palladinite (PdO) (element: Pd) was studied in PBEsol+U+V (U and V by linear response), where its PBEsol+U+V band gap equals 1.74 eV. Experimentally, it has an optical gap of 0.6 eV (298 K, diffuse reflectance).